crystal & system & theory & remark & result \\
\hline
unsupported 8-cation-layer ZrO$_{2}$ (011) slab cleaved from the monoclinic P21/c phase & adsorbate density 3 HF/38 Å² on each face & r2SCAN+rVV10 & not checked against measurements; sensitive to the arrangement of H; the k-mesh can miss a band edge & ionization energy averaged over both surfaces 7.93 eV; electron affinity averaged over both surfaces 3.49 eV; calculated band gap (counting any surface states) 4.44 eV \\
a free-standing (110) film of 6 cation layers cut from tetragonal (P42/nmc) HfO2 & indexed on a 3.6 × 3.6 × 5.2 Å cell, in-plane lattice relaxed, with areas as cut, bare, held to its symmetry & HSE06 on r2SCAN+rVV10 geometries & not checked against measurements; keeps its phase only while its symmetry is held; the k-mesh can miss a band edge & ionization energy averaged over both surfaces 8.47 eV; electron affinity averaged over both surfaces 3.24 eV; calculated band gap (counting any surface states) 5.23 eV \\
a free-standing (001) film of 6 cation layers cut from monoclinic (P21/c) Hf0.5Zr0.5O2 & Hf and Zr in alternate planes, with 2 NH3 taken up on each face per 27 Å² cell & r2SCAN+rVV10 & the same calculation in HSE06 missed its lab check; sensitive to the arrangement of H; the k-mesh can miss a band edge & IE from the bulk valence band edge (higher-E$_{vac}$ face) 4.69 eV; IE from the bulk valence band edge (lower-E$_{vac}$ face) 4.51 eV \\